r²SCAN predicts that a Ga atom (bonded to 4 O; 2.70 Å from the defect) at an O vacancy holding one H (charge +1; as H on metal; the missing O was bonded to 2 Ga and 1 Zn; nearest metals Ga at 1.8 Å, Zn at 2.0 Å, Ga at 2.7 Å, Zn at 3.1 Å and Zn at 3.6 Å) in amorphous InGaZnO4 with a low mass density of 5.24 g cm⁻³ (remark: not checked against measurements; a learned potential made the glass; without the cell's charged background, about 0.2 eV higher per unit of positive charge; with the core hole its sign may differ) has an initial-state chemical shift of the Ga 1s binding energy from its mean in the defect-free film of 0.53 eV and a Ga 1s binding energy shift in the initial-state approximation, relative to the same atom without the defect of 0.51 eV.